Computed values

hydrolysis of the Ge-H bond of GeH(SiH3)F-H (SiGe cluster model) in water, +3 explicit H2O, pure H2O, associative; B3LYP-D4/C-PCM (remark: this method missed its lab check; ωB97M-V's barriers for Ge and SiGe are far above those from measured etch rates); free-energy increase ΔG at 25 °C between the two states identified by ωB97M-V as setting the barrier: 136.8 kJ/mol
the aqueous cleavage of the Ge-Si bond of Ge(SiH3)F2-SiH3 (a cluster model of SiGe) by HF, 3 further explicit waters, etchant at 1 mol/L, direct path with no adduct; B3LYP-D4/C-PCM (remark: this method missed its lab check; ωB97M-V's barriers for Ge and SiGe are far above those from measured etch rates); free-energy increase ΔG at 25 °C between the two states identified by ωB97M-V as setting the barrier: 182.1 kJ/mol
the aqueous cleavage of the Si-O bond of Si(OH)2F-OSi(OH)3 (a cluster model of SiO2) by OH⁻, 6 further explicit waters, etchant at 1 mol/L, associative path; B3LYP-D4/C-PCM (remark: this method missed its lab check); free-energy increase ΔG at 25 °C between the two states identified by ωB97M-V as setting the barrier: 38.0 kJ/mol
the aqueous cleavage of the Si-O bond of Si(CH3)(OH)2-OSi(OH)3 (a cluster model of a low-k organosilicate) by acid hydrolysis with H3O⁺, 3 further explicit waters, etchant at 1 mol/L, associative path; B3LYP-D4/C-PCM (remark: this method missed its lab check; probably too high, as the hydronium must stay beside the bond); free-energy increase ΔG at 25 °C between the two states identified by ωB97M-V as setting the barrier: 102.0 kJ/mol
aqueous cleavage of the Si-P bond of SiH2(OH)-PH2 (a cluster model of phosphorus-doped silicon) by HF2⁻, with 3 extra explicit water molecules and 1 M etchant, via an associative route; B3LYP-D4/C-PCM (remark: this method missed its lab check; rough, as its top isn't a saddle); free-energy increase ΔG at 25 °C between the two states identified by ωB97M-V as setting the barrier: 51.6 kJ/mol
water-induced Si–Si bond scission in the Si(OH)2F-SiH3 cluster model of silicon in aqueous solution, +3 explicit H2O, pure H2O, associative; B3LYP-D4/C-PCM (remark: this method missed its lab check); free-energy increase ΔG at 25 °C between the two states identified by ωB97M-V as setting the barrier: 97.6 kJ/mol
the aqueous cleavage of the In-N bond of In(OH)2(H2O)-NHIn(OH)2(H2O) (a cluster model of InN) by HCl, 3 further explicit waters, etchant at 1 mol/L, its parts already together, a path on which the metal first binds the new group; B3LYP-D4/C-PCM (remark: this method missed its lab check; the metal has fewer neighbors than in many solids, so may react far more easily than its film; the metal may hold too few waters; ωB97M-V's barriers on metals are below measured ones; forms with a further bridge, which can be much lower, were left out); free-energy increase ΔG at 25 °C between the two states identified by ωB97M-V as setting the barrier: 53.7 kJ/mol
aqueous oxidation of the Si-Si bond of SiH-Si under the dimer of a nine-atom cage cut from Si(100) and capped with H (a cluster model of silicon) by H2O2, stepwise oxidation mechanism, 3 additional explicit waters, etchant concentration 1 mol/L; B3LYP-D4/C-PCM (remark: this method missed its lab check); free-energy increase ΔG at 25 °C between the two states identified by ωB97M-V as setting the barrier: 125.0 kJ/mol
the aqueous cleavage of the Si-O bond of SiH3-OSiH3 (a cluster model of hydrogen silsesquioxane) by H3PO4, 3 further explicit waters, etchant at 1 mol/L, direct path with no adduct; B3LYP-D4/C-PCM (remark: this method missed its lab check; a lower path may exist); free-energy increase ΔG at 25 °C between the two states identified by ωB97M-V as setting the barrier: 69.6 kJ/mol
acid hydrolysis of the Si–N bond in the silicon nitride cluster model Si(NHSiH3)3-NH2 by H3O⁺ in aqueous solution, with 3 extra explicit water molecules and 1 M etchant, via an associative route; B3LYP-D4/C-PCM (remark: this method missed its lab check; ωB97M-V's Si-N barriers are far below those from measured etch rates); free-energy increase ΔG at 25 °C between the two states identified by ωB97M-V as setting the barrier: 45.1 kJ/mol
aqueous cleavage of the Si-H bond of Si(OSiH3)(SiH3)(OH)-H (a cluster model of silicon with oxygen) by HF, with 3 extra explicit water molecules and 1 M etchant, via an associative route; B3LYP-D4/C-PCM (remark: this method missed its lab check); free-energy increase ΔG at 25 °C between the two states identified by ωB97M-V as setting the barrier: 82.1 kJ/mol
the aqueous oxidation of the Si-Ge bond of Si(GeH3)3-GeH3 (a cluster model of SiGe) by HO2⁻, 3 further explicit waters, etchant at 1 mol/L, multistep oxidation; B3LYP-D4/C-PCM (remark: this method missed its lab check; ωB97M-V's barriers for Ge and SiGe are far above those from measured etch rates); free-energy increase ΔG at 25 °C between the two states identified by ωB97M-V as setting the barrier: 68.3 kJ/mol
wet-etch step in which HCl in water breaks the Zr-O bond of the ZrO2 cluster model Zr(OH)3-OZr(OH)3, reactants plus 3 explicit H2O, preformed etchant complex conc. 1 M, incoming group attaches to the metal first; B3LYP-D4/C-PCM (remark: this method missed its lab check; the metal has fewer neighbors than in many solids, so may react far more easily than its film; the metal may hold too few waters; ωB97M-V's barriers on metals are below measured ones; forms with a further bridge, which can be much lower, were left out); free-energy increase ΔG at 25 °C between the two states identified by ωB97M-V as setting the barrier: 46.0 kJ/mol
aqueous cleavage of the Al-O bond of Al(OH)2(H2O)-OSi(OH)3 (a cluster model of a silicate of Al) by HO2⁻ (keeping its O-O bond), extra explicit waters: 3, etchant: 1 M, path: new group binds to the metal first; B3LYP-D4/C-PCM (remark: this method missed its lab check; the metal has fewer neighbors than in many solids, so may react far more easily than its film; the metal may hold too few waters; ωB97M-V's barriers on metals are below measured ones; forms with a further bridge, which can be much lower, were left out); free-energy increase ΔG at 25 °C between the two states identified by ωB97M-V as setting the barrier: 68.2 kJ/mol
aqueous reaction of water with the SiCN model cluster Si(NH2)3-NHCH3 that breaks the Si–N bond, +3 explicit H2O, pure H2O, associative; B3LYP-D4/C-PCM (remark: this method missed its lab check; ωB97M-V's Si-N barriers are far below those from measured etch rates); free-energy increase ΔG at 25 °C between the two states identified by ωB97M-V as setting the barrier: 60.8 kJ/mol
aqueous cleavage of the Si-Si bond of Si(SiH3)(CH3)(OH)-SiH3 (a cluster model of silicon with carbon) by water, in neat water with 3 additional explicit waters, direct route without adduct formation; B3LYP-D4/C-PCM (remark: this method missed its lab check); free-energy increase ΔG at 25 °C between the two states identified by ωB97M-V as setting the barrier: 120.1 kJ/mol